| Formula | Space group | System | Functional | Remark | Result | measured |
|---|---|---|---|---|---|---|
| VFe2Al | Fm-3m | -4.5% uniaxial strain along [001] | DFT (PBEsol) | - | energy relative to the unstrained cell 30.07 meV/atom; uniaxial stress, positive in tension -19.71 GPa | - |
| GaNbO4 | Cmmm | +0.5% biaxial strain in the (001) plane | HSE06@PBE | - | calculated smallest direct gap 3.461 eV | - |
| BiInH6 | I4/mmm | - | DFT (PBEsol) | - | volume 16 Å³/atom | - |
| hexagonal NiPd | #187 | AFM, alternating (10-11) planes | DFT (PBE) | doubtful | density of states within about 0.4 eV of the Fermi level 1.856 states/eV per atom | - |
| trigonal ordered Sn₀.₂₅Si₀.₂₅Ge₀.₅ | #156 | - | DFT (PBE) | - | lowest optical phonon at the zone centre (negative if imaginary) 50.79 cm⁻¹ | - |
| 2H-copper indium oxide | #194 | (0001) in-plane biaxial strain of +2.4% | PET-OMAD-S+D3(BJ) (machine-learned potential) | - | energy relative to the unstrained cell 9.207 meV/atom; mean in-plane stress, positive in tension 4.420 GPa | - |
| SnO2 | P42/nmc | on the lattice of ZrO2 | PBEsol+SOC | without LO-TO splitting | top optical phonon 691 cm-1 | unstrained SnO2 (rutile, P42/mnm): highest zone-centre phonon = 777 cm⁻¹ (single crystal, B2g mode) |
| hexagonal Al₄Ag | #187 | - | DFT (PBEsol) | - | lattice constant a 2.883 Å; lattice constant c 22.68 Å; density 4.389 g/cm³; mean distance to the nearest neighbour 2.807 Å | - |